Computed values

According to r²SCAN, Li3GeS2 (P2/m, #10) has a formation energy per atom of -1.2 eV per atom.
According to HSE, PtS (platinum monosulfide) (R-3c, #167) has a formation energy per atom of -0.6 eV per atom. Experiment gives PtS (cooperite, P42/mmc) a formation enthalpy of -82.43 kJ/mol (298.15 K).
At the r²SCAN level, LiAgGeO2 (Cm) (no spin) shows a formation energy per atom of -1.5 eV per atom.
At the r2SCAN+rVV10 level, AgSbTe3 (C2, #5) shows a formation energy per atom of -0.1 eV per atom.